Q: What does DFT-HSE06 give for the thallium vanadium chloride Tl₄VCl₇ (C2/m, #12)?
A: The calculated direct band gap is 2.07 eV and the calculated SOC-corrected band gap is 2.07 eV.

Task: estimate the DFT-r2SCAN result for the La-Mg-Ag compound La₃Mg₂Ag₃ (P6₃/mcm, #193).
Answer: lanthanum electric field gradient (V_zz) 5.06 ×10²¹ V/m², EFG asymmetry parameter η at the La site 0.80, modulus of the lanthanum nuclear quadrupole coupling e²Qq/h 25.2 MHz, highest La NQR frequency 5.03 MHz, magnesium electric field gradient (V_zz) 0.09 ×10²¹ V/m² and EFG asymmetry parameter η at the Mg site 0.00

Task: estimate the r2SCAN+rVV10 result for the Ba-Pt-Bi compound Ba₂PtBi₆ (P-3m1, #164).
Answer: plasma energy 3.51 eV, Fermi velocity v_F (rms) 4.45 ×10⁵ m/s, figure of merit ρ_0λ 20.3 ×10⁻¹⁶ Ω m², lowest plasma frequency ω_p 2.94 eV, largest principal plasma frequency 3.76 eV and ρλ along the most favorable axis 17.7 ×10⁻¹⁶ Ω m²

Q: What does DFT-r2SCAN give for cubic rubidium borohydride (F-43m, #216)?
A: The electron effective mass for density of states calculations is 1.6 m_0, the effective conduction band density of states (300 K) is 5.2e+19 per cm³, the spacing of the two lowest CBs is 2.19 eV, the m_h* is 5.0 m_0, the hole density-of-states effective mass is 11 m_0 and the VB effective density of states at room temperature is 8.6e+20 per cm³.

Q: What does r2SCAN+U shifted to the HSE06 gap give for CrCs₂P₃O₁₀ (P2₁/c, #14)?
A: The photon energy at which the direct absorption coefficient reaches 1 μm⁻¹ is 5.39 eV, the calculated blueshift of the absorption onset from the bandgap is 0.20 eV, the photon energy at which the direct absorption coefficient reaches 10 μm⁻¹ is 6.31 eV, the linear absorption coefficient (direct transitions, 589 nm) is 0.00 per μm and the photovoltaic efficiency limit of a 0.5 μm film from direct optical transitions is 0.0 %.

Q: What does DFT-r2SCAN give for HoTi2Ga4 (I4/mmm)?
A: The 4p orbital population per Ga atom (occupied states) is 2.3 and the DOS-weighted average of E − E_F over occupied Ga 4p states is -3.07 eV.

Task: estimate the DFT-r2SCAN result for the lanthanum palladium germanide LaPd₃Ge₂ (P6₃/mmc, #194).
Answer: interband contribution to ε_2 at 3 eV 9.9 and interband contribution to ε_2 at 5 eV 6.9

Q: What does r2SCAN+rVV10 give for the thallium manganese uranium selenide Tl₂MnUSe₄ (P2/m, #10)?
A: The shortest Mn–Se bond length is 2.74 Å, the shortest U–Se bond length is 2.80 Å and the shortest Tl–Se bond length is 3.26 Å.